Calculated properties

DFT-HSE06 run on corundum-type Ga2O3, Mn substituting for Ga (Mn_Ga) (remark: this method missed its lab check on levels) finished: 300 K emission peak width (FWHM) for capture of a VBM hole by the 0 charge state = 0.72 eV
rev-vdW-DF2//r²SCAN+rVV10 run on monomeric trimethylaluminum on bare In0.5Ga0.5As(110), molecular adsorption, coverage 0.69 nm⁻² (remark: the same calculation in r2SCAN+rVV10 missed its lab check; the alloy is an ordered stand-in) finished: adsorption energy with respect to half a free trimethylaluminium dimer = -0.53 eV
ωB97M-V//r²SCAN+rVV10 run on InF3(01-12), reaction InBr* + F* + SiBr4(g) → InBr2* + SiFBr3(g) at a top In atom (originally bonded to 6 F), 1.17 nm² cell (remark: not checked against measurements; a state may be metastable) finished: reaction energy of ligand uptake = -0.61 eV
r²SCAN+rVV10 run on Ru(0001) + adatom, reaction Ru(CO)2* + CO(g) → Ru(CO)3* at the added Ru atom (originally bonded to 3 Ru), surface unit cell of 1.57 nm² (remark: not checked against measurements; a state may be metastable; its electronic state is in doubt) finished: reaction energy of ligand uptake = -2.11 eV